First-principles data

DFT-HSE06 run on As2Se3 (space group C2/m, no. 12), Mn substituting for As (MnAs), 4i site, CN = 6 (Se), mean d = 2.68 Å (remark: this charge state isn't settled) finished: d_NN(Mn–Se) at q = -3 = 2.65 angstrom, Δr(Mn) from the lattice site, q = -3 = 0.21 angstrom